DFT results

β-Ga2O3(010) slab in vacuum (10 cation layers, bulk space group C2/m), indexed on a 12.2 × 3.0 × 5.8 Å cell, with 2 × (O replaced by 2 Cl) on each face per 69 Å² cell; r2SCAN+rVV10 (remark: not checked against measurements); average bond length in cation layer 1 from the surface (averaged over both surfaces) 1.985 angstrom; average bond length in cation layer 2 from the surface (averaged over both surfaces) 1.919 angstrom; average bond length in cation layer 3 from the surface (averaged over both surfaces) 1.928 angstrom; average bond length in cation layer 4 from the surface (averaged over both surfaces) 1.928 angstrom; average bond length in cation layer 5 from the surface (averaged over both surfaces) 1.929 angstrom
the reaction H2O* → OH* + H* on Ru(0001) precovered with 5.9 C2H5 per nm², 1.02 nm² cell; r2SCAN+rVV10//rev-vdW-DF2 (remark: not checked against measurements); energy of reaction with all species adsorbed separately -0.58 eV
α-cristobalite SiO2(101) with 4.9 single silanols per nm², N atom (in CH5GaN; bonded to 2 H and Ga; accepting an H bond from O) of the adsorbed product of the step O-GaMe2* + NH3 → O-GaMe(NH2)* + CH4 (earlier: GaMe3 binds at O-H and loses Me as CH4), coverage 0.61 per nm²; PBEsol ΔSCF on r2SCAN+rVV10 geometries (remark: not checked against measurements; the product may have lower forms); ΔBE(N 1s) vs. gas-phase NH3 (reference N bonded to 3 H) -1.01 eV
AlTa2C (space group P63/mmc), Cd_i migration; r2SCAN meta-GGA; magnetic moment of the cadmium atom in the minimum-energy configuration 0 Bohr magnetons; relaxation volume Ω_rel of the lowest-energy state 16.7 Å^3; d_min(Cd-Ta) in the lowest-energy configuration 2.88 angstrom; d_min(Cd-Al) in the lowest-energy configuration 3.02 angstrom
one S atom on free-standing graphene with a four-atom hole (one C and its three neighbours), where it lands; r2SCAN+rVV10; wavenumber of the guest's highest vibration in the harmonic approximation (sheet immobilised) 590 1/cm; 2nd highest guest harmonic frequency in the rigid-sheet approximation 505 1/cm; harmonic frequency of the adsorbate's 3rd highest mode (substrate held fixed) 146 1/cm
wurtzite cadmium selenide (space group P63mc), erbium on the cadmium site; DD-RSH-CAM + a hydrogenic model with r2SCAN's band mass (remark: spin-orbit coupling matters here, and is left out; this method missed its lab check; 4f levels left out); ε(+1/0) − E_v 2.09 eV; E_c − ε(+1/0) 0.02 eV
Al vacancy near the heterointerface of Al0.5Ga0.5N grown pseudomorphically on GaN(0001), 6.0 Å into the Al0.5Ga0.5N from interface 2, the N face, (000-1), of GaN against Al0.5Ga0.5N, at a site bonded to 4 N; r2SCAN meta-GGA (remark: one site in one model; the defect moves or rebonds away from this site; not converged with the cell's size; the same calculation in HSE06 missed its lab check); spacing of the (q/q−1) and (q+1/q) charge transition levels, U_eff = ε(q/q−1) − ε(q+1/q), at q = +3 0.94 eV
polar orthorhombic (Pca21) Hf0.5Zr0.5O2 with Zn on 3.12% of the cation sites and W on 3.12% of the cation sites, stress-free, one quasi-random Hf15Zr15ZnWO64 cell, uniform polarization reversal through the tetragonal structure; r2SCAN+rVV10 (remark: this method missed its lab check; the tetragonal structure is no minimum here, so the path may pass by others; real films switch at far lower fields); intrinsic coercive field from the maximum slope of the switching path, forward 12.8 MV/cm; homogeneous-switching coercive field from the path's steepest slope, backward 12.5 MV/cm
HfZrO4 (space group P21), Pd on Hf's site, an ordered alloy; r2SCAN meta-GGA (remark: this charge state isn't settled); net atomic charge of Pd from Bader analysis, defect charge state +2 1.47 e; net atomic charge of Pd from Bader analysis, defect charge state -2 0.94 e
indium phosphide, cadmium on the indium site paired with selenium on the phosphorus site, charge 0, atom: In with 3 P at 2.54 Å and 1 Se at 2.68 Å, 2.7 Å from the defect; PBEsol ΔSCF on r2SCAN geometries (remark: such values missed their lab check, which had only other elements; one k-point can split like atoms by about 0.3 eV); In 3d XPS chemical shift relative to the defect-free host 0.24 eV
amorphous Ga-Zn oxide (Ga:Zn = 1:1), O atom (bonded to 2 Ga and 1 Zn; 4.00 Å from the defect) at interstitial H (charge -1; as H on metal; nearest metals Ga at 1.5 Å, Zn at 2.1 Å, Ga at 2.7 Å, Zn at 2.9 Å and Ga at 3.1 Å); HSE06 on r2SCAN geometries (remark: such values missed their lab check; a learned potential made the glass; usually not the lowest form at this charge; includes a lasting rearrangement of the glass); NQCC C_Q for ¹⁷O 5.68 MHz
bare (111)-oriented silver surface, ordered monolayer of the phosphonic acid C18H39O3P (R-PO(OH)2 → RPO3* + H2, R = octadecyl); r2SCAN+rVV10 on rev-vdW-DF2 geometries (remark: this kind of calculation missed its lab check); optimal packing density among 3.47, 3.97 and 4.63 (lowest energy per molecule) 3.47 molecules/nm²
bare AlN(10-10), ordered monolayer of the phosphonic acid C12H11O3P (R-PO(OH)2 → RPO3H* + H*, R = biphenyl-4-yl, H* on a surface anion), 4.32 molecules per nm², 2 per cell; optB88-vdW on rev-vdW-DF2 geometries (remark: not checked against measurements; protons moved, so the layer isn't quite the equation's product; the molecules pull a cation off the surface, and may etch it); reaction energy per molecule relative to the uncoated surface and gas-phase molecules (negative = favorable) -6.60 eV
β-Si3N4(0001) surface with 6.0 NH2 groups and 6.0 NH groups per nm², etch step (*N)2(*NH)SiCl + HF(g) → (*N)2SiClF···*NH2 (HF adding across the Si-N back bond (to *NH)), 1.50 nm² cell; rev-vdW-DF2//r2SCAN+rVV10 (remark: r2SCAN+rVV10 missed its lab check on barriers; a higher saddle may lie on the way); intrinsic activation barrier (referenced to the adsorbed reactants) 1.53 eV
aluminum antimonide, palladium on the aluminum site; DD-RSH-CAM; zero-phonon line energy E_ZPL for capture of a hole by the defect with charge -2 1.10 eV; Franck–Condon shift for hole capture at charge -2 0.14 eV; average vibrational quantum for hole capture by a center of charge -2 29 meV; lower limit on the Huang–Rhys factor for hole capture by a center of charge -2 4.9; classical NMP hole-capture barrier (initial charge state -2) 1.65 eV; free-to-bound emission peak (radiative hole capture, initial q = -2) 0.96 eV
aqueous conversion of [Sn(C6H5O2)(H2O)2]⁺ (distorted seesaw, singlet, ligand bound by 1 phenolic O and 1 phenolic OH, protonated at coordinated phenolic O) to [Sn(C6H5O2)(H2O)]⁺ (trigonal pyramidal, singlet, ligand bound by 1 phenolic O and 1 phenolic OH, protonated at coordinated phenolic O), balanced by liquid water; ligand, in any protonation state: catecholate; PBE0-D3(BJ)/SMD//B3LYP-D4 with no outer waters (remark: not checked against measurements); ΔG° at 25 °C 11.7 kJ/mol